Crystal & Case & Functional & Result \\
\hline
gaseous MoF5Cl⁻ & doublet, anion of: chloropentafluoromolybdenum & ωB97X-D3(BJ) & maximum Hirshfeld net spin (α − β) at any one fluorine centre 0.06; Hirshfeld ρs(Cl) 0.04 \\
gaseous MoF5(NHtBu)⁻ & doublet, anion of: (tert-butylamido)pentafluoromolybdenum & ωB97X-D3(BJ) & maximum Hirshfeld net spin (α − β) at any one fluorine centre 0.06; Hirshfeld spin population on the tert-butylamido ligand 0.00 \\